Computed values

Within revPBE, Pb2TiSnO6 [I4mm] is found to have a formation energy of -1.73 eV/atom.
Within PET-OMat-S (machine-learned potential), HfNiGeSi [Pm] is found to have a formation energy of -0.35 eV/atom.
Within GGA-PBEsol, Ti2WMoAl12 [I4/mmm] is found to have a formation energy of -0.32 eV/atom.
ZnGe2Sn3O6 [P4mm] was studied in rev-vdW-DF2, where its formation energy equals -1.30 eV/atom.
Sc4Al3N7 [R3m] was studied in r²SCAN, where its formation energy equals -1.82 eV/atom.
Within r²SCAN, Ga5Al3Se8 [P3m1] (remark: doubtful: it includes the strain energy of another functional's geometry) is found to have a formation energy of -0.75 eV/atom.
HfSnO4 [Cmmm] was studied in GGA-PBE (remark: doubtful: it includes the strain energy of another functional's geometry), where its formation energy equals -2.49 eV/atom.
Within r²SCAN, Ti2C [Fd-3m] is found to have a formation energy of -0.80 eV/atom.
VTaC2 [P4/mmm] was studied in AM05, where its formation energy equals -0.52 eV/atom.
Within BLYP, Pt3Zn3Sn2 [Pm] (remark: doubtful: it relaxed to a cell whose proportions differ from the given one's by over 8%) is found to have a formation energy of -0.35 eV/atom.
Pb3ZrTi2O9 [P4mm] was studied in rev-vdW-DF2, where its formation energy equals -2.58 eV/atom.
HfCoPt2Si4 [Pm] was studied in GGA-PBE (remark: doubtful: it includes the strain energy of another functional's geometry), where its formation energy equals -0.52 eV/atom.